(0001) surface of β-Si3N4 covered by 6.0 NH2 and 6.0 NH per nm², reaction N-BCl2* + NH3 → N-BCl(NH2)* + HCl (co-reactant's ligand exchange; following N-H* + BCl3 → N-BCl2* + HCl; the grafted B is bonded to one NH of the surface), surface cell area 1.50 nm² | r2SCAN+rVV10 | interatomic distance of the newly created B-N bond in the reaction product 1.40 Å